DFT results

1. cubic BAs (space group F-43m, No. 216), at 8 GPa: GW (G0W0 from PBE) calculated band gap 1.7 eV; vs experimental value: BAs (zincblende, F-43m) at ambient pressure: band gap = 1.82 eV
2. BaCu2O2 (space group I4/mmm): PBEsol+U calculated band gap 0.4 eV